DFT results

[vdW-DF3-opt2] GaB₂N₂P (space group #156): formation energy per atom = -0.2 eV/atom
[r2SCAN] ZnC₄H₄Se₃S (space group #1): mean nearest-neighbor distance dNN(Se) = 1.833 Å
[SCAN] TiIrPt₂ (space group #123): formation energy per atom = -1.0 eV/atom
[r2SCAN] SrLaAu₂Sb₂ (space group #164): formation energy per atom = -1.0 eV/atom
[WC] BeZnS₂ (space group #115): conduction-band effective mass = 0.41 m_e
[r2SCAN] TiW2N3 (space group Cm): density of states within about 0.2 eV of the Fermi energy = 0.316 states/eV per atom, direction-averaged Drude plasma frequency = 4.225 eV, ρ0λ averaged over transport directions = 13.42 10⁻¹⁶ Ω m²
[HISS] L12 Ni₃In (remark: without LO-TO splitting): highest-frequency Γ mode without LO–TO splitting = 257 cm^-1
[r²SCAN0] ordered GeS₀.₅Te₀.₅ (space group #8), +1% biaxial strain in the (001) plane, other dimensions held: calculated band-gap energy = 1.5 eV
[SevenNet-0 (machine-learned potential)] MoPtNi₂ (space group #119) (remark: doubtful: it relaxed to a cell whose proportions differ from the given one's by over 8%): stiffness matrix element C44 = 70.64 GPa, Poisson's ratio (Voigt–Reuss–Hill average) = 0.409, longitudinal wave velocity of the polycrystalline aggregate = 4.542 km s⁻¹, transverse wave speed cT in a polycrystalline solid = 1.780 km s⁻¹, Debye characteristic temperature from elastic data = 254.6 K
[PET-OMAD-S (machine-learned potential)] ordered AlP₀.₈Sb₀.₂ (space group #44): lowest zone-center optical phonon frequency (negative if imaginary) = 68.99 cm^-1
[r²SCAN+rVV10] GeSb₂Se₄ (space group #166), -2.25% uniaxial strain along [0001], other dimensions held: strain energy Es = 2.063 meV per atom, uniaxial stress (tension positive) = -1.206 GPa
[PBEsol] ordered Sn₀.₅Ge₂.₅N₄ (space group #216): orientationally averaged effective hole mass (harmonic average) = 0.951 m_e, G_Hill = 137.3 GPa, Young's modulus E in the Hill approximation = 340.9 GPa, stiffness matrix element C11 = 329.1 GPa, stiffness matrix element C12 = 164.6 GPa